crystal & space group & theory & remark & mean Fermi speed [10⁵ m/s] \\
\hline
CuAg$_{2}$Pd intermetallic & I4/mmm, #139 & r²SCAN & doubtful & 10.47 \\
Mg$_{2}$ScAu intermetallic & P4mm, #99 & r²SCAN & doubtful & 5.986 \\
Sr$_{2}$Ag intermetallic & I4/mmm, #139 & BLYP & - & 4.264 \\
Sc3Zr & Pm-3m & LDA & doubtful & 2.225 \\